First-principles data

With PBEsol, we obtain for chromium vanadate in No. 65 (remark: doubtful) a net spin moment of 0.50 Bohr magnetons per atom. With r²SCAN, we obtain for plutonium trifluoride in No. 194 a net spin moment of 1.25 Bohr magnetons per atom.